DFT results

beta-gallium(III) oxide, palladium-for-gallium substitution (Pd_Ga), on Ga bonded to 6 O at 2.00 Å on average, magnetization 1 μB per cell at charge 0 and 2 μB per cell at charge -1 / DD-r2SCAN (remark: such values missed their lab check) / vertical emission energy for radiative capture of an electron by the defect in charge state 0 0.64 eV / vertical excitation energy from the defect level to the CBM, initial charge state -1 3.33 eV
defect complex of C_O and H near the interface of amorphous HfO2 on amorphous InGaZn4O7, 6.2 Å from interface 1 on the amorphous InGaZn4O7 side / HISS (remark: one site in one model; one charge is only metastable; includes a wider rearrangement of the stack; an unsure charge correction; the same calculation in HSE06 missed its lab check) / Fermi level above the amorphous InGaZn4O7 VBM at which charge states +5 and +4 have equal formation energy 4.58 eV